{"formula": "Pt5InAl4", "sg": "P4/mmm", "xc": "MACE-MPA-0 (machine-learned potential)", "formation energy [eV per atom]": -0.84}
{"formula": "orthorhombic WRuSiGe3", "sg": "Amm2, #38", "xc": "PBEsol", "formation energy [eV per atom]": -0.07}